Simulation summary

Li2CaI4 [C2/m] by GGA-PBEsol => mh* (harmonic average over directions) 0.743 m0, Hill shear modulus 5.17 GPa, polycrystalline Young's modulus (Hill) 13.60 GPa, isotropic Poisson ratio (VRH) 0.316, polycrystalline P-wave velocity 2.254 km/s